DFT results

We ran Boltzmann equation in PET-OMat, on a structure that the potential relaxed and DFT didn't on Ti4Mn4N [R-3m] (temperature: 300) (remark: without scattering by electrons or spins; metallic, and in good metals electrons carry most of the heat; the lattice part leaves out scattering by electrons, so may be too high) and found that its MLIP-BTE ⟨κ_lat⟩ at 300 K is 17.18 W m⁻¹ K⁻¹, its maximum directional lattice thermal conductivity κ_lat at T = 300 K (BTE with MLIP force constants) is 19.03 W m⁻¹ K⁻¹, its MLIP-BTE phonon thermal conductivity at 300 K, minimised over all directions is 16.26 W m⁻¹ K⁻¹, its highest-to-lowest directional ratio of lattice thermal conductivity κl at 300 K obtained by solving the BTE with a machine learning potential (MLP) is 1.17, its isotropic average of κl at 300 K in the absence of isotopic disorder (MLFF-based Boltzmann transport calculation) is 17.82 W m⁻¹ K⁻¹ and its BTE-calculated a-axis lattice thermal conductivity κL at T = 300 K using a machine learning potential (MLP) is 16.26 W m⁻¹ K⁻¹.
We ran Boltzmann equation in PET-OMat, on a structure that the potential relaxed and DFT didn't on orthorhombic NaNi3O6 [Cmcm] (temperature: 300) (remark: without scattering by spins) and found that its MLIP-BTE ⟨κ_lat⟩ at 300 K is 6.82 W m⁻¹ K⁻¹, its maximum directional lattice thermal conductivity κ_lat at T = 300 K (BTE with MLIP force constants) is 9.86 W m⁻¹ K⁻¹, its MLIP-BTE phonon thermal conductivity at 300 K, minimised over all directions is 0.96 W m⁻¹ K⁻¹, its highest-to-lowest directional ratio of lattice thermal conductivity κl at 300 K obtained by solving the BTE with a machine learning potential (MLP) is 10.32, its isotropic average of κl at 300 K in the absence of isotopic disorder (MLFF-based Boltzmann transport calculation) is 7.02 W m⁻¹ K⁻¹ and its BTE-calculated a-axis lattice thermal conductivity κL at T = 300 K using a machine learning potential (MLP) is 9.86 W m⁻¹ K⁻¹.
When tetragonal Ca4MgPdSi2 [I4/mcm] (temperature: 300) is calculated with Boltzmann equation in PET-MAD, on a structure that the potential relaxed and DFT didn't (remark: without scattering by electrons; metallic, and in good metals electrons carry most of the heat; the lattice part leaves out scattering by electrons, so may be too high), the MLIP-BTE ⟨κ_lat⟩ at 300 K is 2.65 W m⁻¹ K⁻¹, the maximum directional lattice thermal conductivity κ_lat at T = 300 K (BTE with MLIP force constants) is 4.22 W m⁻¹ K⁻¹, the MLIP-BTE phonon thermal conductivity at 300 K, minimised over all directions is 1.86 W m⁻¹ K⁻¹, the highest-to-lowest directional ratio of lattice thermal conductivity κl at 300 K obtained by solving the BTE with a machine learning potential (MLP) is 2.27, the isotropic average of κl at 300 K in the absence of isotopic disorder (MLFF-based Boltzmann transport calculation) is 2.79 W m⁻¹ K⁻¹ and the BTE-calculated a-axis lattice thermal conductivity κL at T = 300 K using a machine learning potential (MLP) is 1.86 W m⁻¹ K⁻¹.